- MgBe4CdTe6 (P3): optPBE-vdW hole conductivity effective mass (directional harmonic mean) 0.377 m_0, ΔE_mix vs. P31m Be5CdTe6 and P31m Mg5CdTe6 40.50 meV/atom
- Zn6S2Te3Se (P1): LDA atomic volume 24 A^3/atom
- Pt6GaSb (Fm-3m): r2SCAN lowest optical phonon frequency at Γ (imaginary shown as negative) -54.24 1/cm
- InAu2Bi (Pm): r2SCAN (remark: doubtful: it relaxed to a cell whose proportions differ from the given one's by over 8%) heat of formation -0.1 eV atom⁻¹
- Mg6SO3Se2 (P1): SevenNet-l3i5 (machine-learned potential) atomic volume 18 A^3/atom
- Ag5Cu (Pmmm): PET-MAD-S 1.6 (machine-learned potential) B_0 93 GPa
- InGaAl2Sb2As2 (Cm): optB88-vdW (remark: doubtful: it includes the strain energy of another functional's geometry) heat of formation 0.0 eV atom⁻¹
- SrScSb (I4/mmm): PBEsol (remark: without LO-TO splitting) highest phonon wavenumber at q = 0 (without LO–TO splitting) 217 1/cm
- Ti2W5 (R-3m): PET-OMAD-S (machine-learned potential) atomic volume 16 A^3/atom
- Na2YBiO4 (P2/m): OFR2 atomic volume 14 A^3/atom
- Sc2Ni2Si (Immm), -0.75% biaxial strain in the (001) plane: HSE06 (remark: without LO-TO splitting) highest phonon wavenumber at q = 0 (without LO–TO splitting) 384 1/cm
- CsRb5Au2Br4 (C2/m), (001)-plane biaxial strain: -0.5%: HSE06 theoretical minimum direct energy gap 3.759 eV